crystal, case, theory, remark, "log10 of the rate of crossing the barrier in s⁻¹ (from the gas at 1 Torr, per free site, 100 °C)", "log10 of the rate of crossing the barrier in s⁻¹ (from the gas at 1 Torr, per free site, 200 °C)", "log10 of the rate of crossing the barrier in s⁻¹ (from the gas at 1 Torr, per free site, 300 °C)", "log10 of the rate of crossing the barrier in s⁻¹ (from the gas at 1 Torr, per free site, 400 °C)", "log10 of the rate constant of crossing the barrier in s⁻¹ (from the adsorbed state, 100 °C)", "log10 of the rate constant of crossing the barrier in s⁻¹ (from the adsorbed state, 200 °C)"
α-cristobalite SiO2(101) surface with 4.9 single silanol groups/nm², "reaction O-AlH2(NMe3)* + H2O → O-AlH(OH)(NMe3)* + H2 (co-reactant's ligand exchange; following O-H* + AlH3(NMe3) → O-AlH2(NMe3)* + H2; the grafted Al is bonded to one O of the surface), simulation box cross-sectional area: 1.63 nm2", transition-state theory on rev-vdW-DF2//r2SCAN+rVV10, r2SCAN+rVV10 missed its lab check on barriers; a higher saddle may lie on the way, 4.2, 3.5, 3.0, 2.7, 6.1, 7.2